DFT results

At the r2SCAN meta-GGA level, orthorhombic FeTe2 (pressurized to 1.5 GPa) (remark: without LO-TO splitting) shows a top zone-centre optical mode of 276 cm⁻¹. At the MACE-MPA-0 (machine-learned potential) level, Sr2AgMg [P4/mmm] shows a Hill shear modulus of 13.87 GPa, a Hill-averaged Young's modulus of 34.43 GPa, a C11 of 38.34 GPa, a C12 of 11.98 GPa, a C13 of 16.49 GPa and a C33 of 33.12 GPa. According to DFT-LDA, HfTaF6 [Fm-3m] (remark: doubtful: a missing or small moment may come from starting with too little spin, or none) has a ΔEf of -3.06 eV/atom. According to vdW-DF2, CsHSe [I4mm] has a C11 of 26.39 GPa, a C12 of 16.59 GPa, a C13 of 3.95 GPa, a C33 of 32.89 GPa and a C44 of -41.32 GPa.